[RPBE] Co monomer at a close-packed step on V(110) (remark: the adatom is metastable, as it's lower once it enters or rearranges the surface; functionals disagree on its spin): adsorption energy difference between the foot of the step and the terrace (step minus terrace, negative if the step is favored) = -0.434 eV
[hybrid DFT (HSE06)] cubic MgO (magnesia) (Fm-3m), Sc-on-Mg substitution complexed with a Sc-on-Mg substitution, charge 0, spin 1, about D2h symmetry, nucleus: O with 5 Mg at 2.07 to 2.12 Å and 1 Sc at 2.25 Å, 2.25 Å from the atom with the most spin, mean of 4 alike: isotropic ¹⁷O hyperfine constant A_iso = 0.20 MHz, axial component of the ¹⁷O hyperfine tensor, (A∥ − A_iso)/2 = -0.55 MHz, local spin population from Voronoi analysis = 0.018 electrons, site-projected net spin of p character (PAW sphere) = 0.004 electrons
[DFT (r2SCAN)] Os (P63/mmc), in shear on (0001) along [2-1-10], other stresses relaxed: relative change in shear-plane spacing at 1.4% shear strain = 0.0 %, relative change in shear-plane spacing at 3.5% shear strain = 0.1 %, relative change in shear-plane spacing at 7% shear strain = 0.4 %
[PBE0-D3(BJ)//ωB97X-D3(BJ)] gas-phase dissociative electron attachment e⁻ + NbCl5(thf) → NbCl4(thf)⁻ + Cl, thf: tetrahydrofuran (remark: not checked against measurements): 0 K thermochemical limit for the reaction = 0.81 eV
[DFT (r2SCAN)] sinoite (disilicon dinitride oxide), Ti-on-Si substitution, net spin 2 μB at charge -2 and 1 μB at charge -3, in a metastable form at charge -2 (remark: one charge is never the lowest (negative U); a lower electronic state was found; such barriers missed their lab check, and real ones can be far lower): height of the crossing point above the initial-state minimum in the configuration coordinate diagram, electron capture at q = -2 = 0.25 eV, Marcus barrier height for electron trapping at the defect with charge -2 = 0.34 eV, ΔE_b for h⁺ capture (Marcus), initial charge state -3 = 1.15 eV
[DFT (r2SCAN)] N-site-doped GaN (P63mc, [Cl]/([Cl]+[N]) = 2.78%, N_Cl = 1.2×10²¹ cm⁻³), periodic array of neutral dopants, at the undoped r2SCAN lattice, site symmetry 3m (remark: not checked against measurements): average distance from Cl to its nearest neighbors = 2.377 Å, minimum nearest-neighbor bond length d_min of Cl = 2.368 Å, largest first-shell Cl–neighbor separation = 2.406 Å, off-site displacement of the chlorine atom = 0.03 Å, avg. NN bond length of the replaced host atom (undoped) = 1.948 Å
[ωB97M-V/SMD//B3LYP-D4] the transition state in the aqueous cleavage of the Si-Si bond of SiH(OSiH3)(SiH3)-SiH3 (a cluster model of silicon's native oxide) by acid hydrolysis with H3O⁺, 3 further explicit waters, etchant at 1 mol/L, direct path with no adduct; at this point: Si-O forms, Si-Si breaks and 2 H transfers: Wiberg bond order between the central Si and the leaving Si = 0.25, net atomic charge of the silicon centre from intrinsic atomic orbitals = 1.06 e, net atomic charge of the leaving Si from IAO population analysis = -0.12 e, Si-O WBO (bond being formed) = 0.50
[PW6B95-D3(BJ)//ωB97X-D3(BJ)] metathesis reaction SiCl3CH2CH3 + Zn(C2H5)2 → SiCl2(CH2CH3)2 + Zn(C2H5)Cl in the gas phase (remark: not checked against measurements): 298 K reaction enthalpy = -86.1 kJ mol⁻¹